With DFT-PBEsol, we obtain for the band of the rock of CH3 bonded to Al and Ru (the higher in wavenumber of 2 such; one mode per cell) at the reacting site after the step AlMe3 → AlMe2* + Me* on Ru(0001) with 0.25 ML of O in hcp hollows, (2×2) (1.0 nm² cell) (remark: not checked against measurements; the product may have lower forms) an IR intensity per cell with the field normal to the surface of 0.1 km/mol. With DLPNO-CCSD(T)/CBS//B3LYP-D4 plus ωB97M-V/SMD solvation with no outer waters and a literature proton hydration energy, we obtain for the aqueous equilibrium [Hg(C2HO4)(H2O)5]⁺ ⇌ [Hg(C2O4)(H2O)3] + 2 H2O + H⁺ (ligand, in any protonation state: oxalate) (remark: the same calculation in ωB97M-V/SMD missed its lab check; the method's mean absolute error on like measurements is 4.4 log units) a pKa value at 25 °C of -2.9. Calculations on H in place of one Mo atom 4.0 Å below the stepped Mo(321) surface (H sits at the side of the vacancy, whose formation is included) with BEEF-vdW on rescaled rev-vdW-DF2 geometries (remark: the same calculation in rev-vdW-DF2 missed its lab check on pure metals) yield a substitution energy of H for Mo, H from gaseous ½ H$_{2}$, Mo returned to solid Mo of 2.72 eV. With r2SCAN+rVV10, we obtain for a single Sn adatom on monolayer 1T-HfS2 (remark: this method missed its lab check on barriers; may depend on the cell and k-mesh) an adatom migration barrier for hopping in the most favourable direction of 0.407 eV. With G0W0@ωB97X-D3(BJ)//ωB97X-D3(BJ), we obtain for gaseous InMe2(tBu) (name: (tert-butyl)dimethylindium) a binding energy of the occupied level numbered 1 from the HOMO, degenerate sets counted once of 8.2 eV. With PBE0-D3(BJ)/SMD//B3LYP-D4 with 12 explicit outer waters, we obtain for the binding of the C$_{5}$H$_{8}$NO$_{2}$⁻ anion to [Cu(H$_{2}$O)$_{6}$]²⁺ yielding [Cu(C$_{5}$H$_{8}$NO$_{2}$)(H$_{2}$O)$_{3}$]⁺ + 3 H$_{2}$O in water (ligand, in any protonation state: L-prolinate) (remark: the same calculation in ωB97M-V/SMD missed its lab check; the method's mean absolute error on like measurements is 3.3 log units) a lg K for complex formation at 25 °C of 15.0. With ωB97M-V//r2SCAN+rVV10, we obtain for the reaction SiH4(g) + H* → SiH3* + H2(g) (exchange with a surface group; the molecule's Si atom gives one of its own H atoms to the leaving group, and takes the surface's) at a surface Si atom on hydrogen-terminated 4H-SiC(0001) surface (0.98 nm² cell) (remark: not checked against measurements) a reaction energy for the lowest-energy site found, between separated reactants and separated products of 0.19 eV. Calculations on wurtzite-structure ZnS with 25% of its cation sites occupied by Ca (stress-free, one quasi-random Zn36Ca12S48 cell) with DFT-r2SCAN (remark: not checked against measurements) yield a kt2 (electromechanical coupling) of 9.6 %. With DFT-r2SCAN, we obtain for a Zn atom (bonded to 6 O; 3.66 Å from the defect) at two interstitial H from a split H2 (charge 0; as one H on metal and a hydroxyl; the metals nearest to either H are Zn at 1.7 Å, In at 2.1 Å, Zn at 2.5 Å, Zn at 2.5 Å and In at 2.7 Å) in InGaZnO$_{4}$ quenched into the amorphous state at 270 K ps⁻¹ (remark: not checked against measurements; a learned potential made the glass; with the core hole its sign may differ) an initial-state Zn 1s binding energy relative to the average for zinc in the defect-free film of -0.36 eV and a Zn 1s binding energy shift in the initial-state approximation, relative to the same atom without the defect of -0.01 eV. Calculations on AlI$_{3}$* dissociation to AlI$_{2}$* + I* on the (110) face of Al-terminated Al$_{3}$Ti carrying 8.6 CH$_{3}$ per nm² (1.4 nm² cell) with rev-vdW-DF2 (remark: this method missed its lab check on clean surfaces' barriers; the layer has a lower arrangement that the search missed; the layer is metastable; only an estimate, as no saddle converged) yield a forward barrier E$_{a}$,fwd, referenced to the adsorbed reactant of 2.88 eV and a transition-state energy relative to the gas-phase reactant of 2.04 eV. With harmonic transition-state theory on r2SCAN+rVV10//rev-vdW-DF2, we obtain for H transfer to the surface (SiH$_{3}$N(CH$_{3}$)$_{2}$* → SiH$_{2}$N(CH$_{3}$)$_{2}$* + H*) on the Si-terminated TaSi$_{2}$(10$\bar{1}$2) slab with a preadsorbed Cl layer of 7.9 atoms nm⁻² (1.53 nm² cell) (remark: the same calculation in rev-vdW-DF2 missed its lab check on clean surfaces' barriers; the surface itself rearranges; the layer rearranges into a higher form than its reference, and a lower one may exist; an adsorbed state may be short-lived; it may split as it lands; the layer has a lower arrangement that the search missed; may include a further rebuilding of the surface; may be too fast, as any rise to the separated fragments isn't counted) a log10 of the forward rate constant in s⁻¹ at 200 °C of 13.0, a log10 of the forward rate constant in s⁻¹ at 300 °C of 13.1 and a log10 of the forward rate constant in s⁻¹ at 400 °C of 13.1. Calculations on Be on Dy's site in Dy2O3 [Ia-3] (on the 8a site with 6 O neighbours at a mean 2.28 Å) with r2SCAN with HSE06 band edges + a polaron self-interaction correction (remark: this method missed its lab check on levels) yield a ZPL (e⁻ capture at q = 0) of 3.97 eV, a lattice relaxation energy for electron capture by the 0 charge state of 1.11 eV, an average phonon energy ⟨ħω⟩ for electron trapping at a defect of charge 0 of 46 meV, a Huang–Rhys factor (lower bound) for electron capture in the 0 charge state of 24.1, a classical barrier for nonradiative electron capture in the 0 charge state of 1.84 eV and an emission FWHM at room temperature for electron capture in charge state 0 of 0.63 eV.